DFT results

## As₂B₇Sb₅ (R3m)
HSE results
computed energy gap: 1.23 eV

## AgBiPb (P6₃mc), same cell size and shape as CdAgBi
SCAN results
computed energy gap: 0.00 eV

## BeS₄TeZn₄ (R3m)
GW (G0W0 from r2SCAN) results
computed energy gap: 1.64 eV

## SnSi2Ge3 (Cm), -1% biaxial strain in the (001) plane
TASK results
computed energy gap: 0.72 eV

## F₆Li₂MoNa (R3̄), -1.5% uniaxial deformation along [0001]
HSE results
computed energy gap: 4.56 eV

## Cu₂Y₃ (Cmmm)
r2SCAN+SOC results
computed energy gap: 0.00 eV

## Br₄GaI₂MgTl (C2)
HSE results
computed energy gap: 2.76 eV

## GePdSi (P6̄2m)
GGA-PBEsol results
computed energy gap: 0.00 eV

## Ag2Ga2GeO6 (C2/m)
B3LYP results
computed energy gap: 2.66 eV

## AlCd₂ (Cmmm), same cell size and shape as Zn₂Al
HISS results
computed energy gap: 0.00 eV

## S₃Sb₂ (P2₁/c)
HISS+SOC results
computed energy gap: 2.52 eV
experiment: S3Sb2 (antimonite, Pnma): band gap = 1.7 eV

## CuNbRh₂ (P4/mmm)
PBEsol+DMFT results
computed energy gap: 0.00 eV

## F₃KLi₂ (Immm), (010) plane strained biaxially by +1.6%
GW (G0W0 from HSE06) results
computed energy gap: 11.69 eV

## InGa2Al3Sb6 (P3m1), +2% biaxial strain in the (11-20) plane, other dimensions held
HSE results
computed energy gap: 0.51 eV

## NbS₂Se₂Ta (P3m1)
rVV10 results
computed energy gap: 0.00 eV

## RuPSe (P21/c), at 12 GPa
HSE results
computed energy gap: 0.98 eV